First-principles data

compound, symmetry, system, functional, remark, result
Co2Cu2Al(001) surface, No. 139, film thickness 14.2 Å, DFT (LDA), -, surface energy γ 2.14 J/m^2
Pt3Ni2CuAl9, P3m1, "Au substituting for Pt (site 1 of 3), 1 in 9", r²SCAN+rVV10+SOC, doubtful: it includes the strain energy of another functional's geometry, ΔE_sub 1.46 eV
TiIrAu, C2/m, -, DFT-PBEsol, -, calculated bandgap 0.00 eV
EuAgSeF(100) surface, No. 129, film thickness 10.2 Å, DFT-HSE06, doubtful: it includes the strain energy of another functional's geometry, surface energy γ 0.70 J/m^2
Cu3V2O8, -, "slab model of the (001) surface, approximately 12 Å thick, with S on the outermost O sites", DFT-HSE06, doubtful, total magnetic moment per atom 0.08 μB/atom
Cd3HgZnS5(11-20) surface, No. 160, film thickness 6.1 Å, DFT-r2SCAN, -, calculated minimum vertical band gap 1.952 eV
Hf4Co7Ge6, No. 229, -, DFT-HSE06, -, electronic density of states near the Fermi level (within about 0.4 eV) 0.422 states/eV per atom
Sr3Lu4O9, No. 155, -, DD-r²SCANH, -, calculated bandgap 5.67 eV
MgIn2Se2Te2, C2, -, DFT-r2SCAN, -, G_VRH 14.49 GPa; Hill Young's modulus E_H 36.98 GPa; Poisson's ratio (Voigt–Reuss–Hill average) 0.276; polycrystalline longitudinal sound velocity 3.106 km s⁻¹; transverse sound velocity v_t of the polycrystalline aggregate 1.728 km s⁻¹; θ_D from elastic constants 179.3 K
Zr3Mn2Au, No. 123, -, PBEsol+DMFT, -, largest paramagnetic-state d-shell local moment at long times 0.402 μ_B; largest instantaneous d-shell magnetic moment 1.896 μ_B; quasiparticle mass renormalisation 1.308
Te, Pm-3m, "(001) surface, 6.5 Å film", DFT-r2SCAN, -, surface energy γ 0.26 J/m^2
Ca4Bi2O, No. 139, "point defect Cl_O, substitution level 1/5", DFT (LDA), -, calculated maximum bandgap in the neighbourhood of the Fermi energy 0.919 eV; calculated gap between the highest occupied and lowest unoccupied levels 0.000 eV